DFT results

| formula | symmetry | case | expt. | functional | result |
|---|---|---|---|---|---|
| delta1-MoN (11-20) surface | - | 8.6 Å film | MoN (phase not stated): work function = 5.33 eV (capacitor top electrode material) | PBE+rVV10L | vacuum work function 4.43 eV |
| ordered Ge₀.₇₅Si₀.₂₅ | No. 160 | P substitutional on Si (P_Si), 1 in 7 | - | vdW-DF-cx | calculated largest gap near E_F 0.266 eV; calculated energy gap between occupied and unoccupied states 0.000 eV |
| ZrMoN₂ (11-20) surface | No. 187 | 4.4 Å film | - | PBEsol | vacuum work function 3.67 eV |
| ordered LuSi₂Ta₀.₅Nb₀.₅O₈ | No. 115 | - | - | PBEsol | longitudinal sound velocity v_l (polycrystalline) 7.537 km s⁻¹; transverse elastic wave velocity in the polycrystal 4.052 km s⁻¹; Θ_D (elastic) 610.8 K |